Simulation summary

Ca₃Ni₂Zn₃ in Pnma by DFT (r2SCAN) → principal component of the electric field gradient at the nickel site 1.64 ×10²¹ V/m², nickel electric field gradient (EFG) asymmetry parameter 0.98, abs(CQ) for Ni 6.44 MHz, highest Ni NQR frequency 3.71 MHz
Y₃Zr₃NiTe₂ in P6̄2m by DFT (r2SCAN) → principal component of the electric field gradient at the nickel site 2.45 ×10²¹ V/m², nickel electric field gradient (EFG) asymmetry parameter 0.00, abs(CQ) for Ni 9.61 MHz, highest Ni NQR frequency 4.80 MHz, principal component of the electric field gradient at the tellurium site -11.7 ×10²¹ V/m², tellurium electric field gradient (EFG) asymmetry parameter 0.00
LaPdPtSb₂ in P4/nmm by DFT (r2SCAN) → principal component of the electric field gradient at the lanthanum site 1.58 ×10²¹ V/m², lanthanum electric field gradient (EFG) asymmetry parameter 0.00, abs(CQ) for La 7.85 MHz, highest La NQR frequency 1.68 MHz, principal component of the electric field gradient at the palladium site -1.61 ×10²¹ V/m², palladium electric field gradient (EFG) asymmetry parameter 0.00
AgHg₃SbO₆ in R3̄c by DFT (r2SCAN) → principal component of the electric field gradient at the oxygen site 9.20 ×10²¹ V/m², oxygen electric field gradient (EFG) asymmetry parameter 0.95, abs(CQ) for O 5.69 MHz, highest O NQR frequency 1.52 MHz